Gd3Ag2P4 in Pnnm; PBE+U; unit-cell edge length a 6.052 angstrom; b 15.45 angstrom; cell parameter along the c axis 4.212 angstrom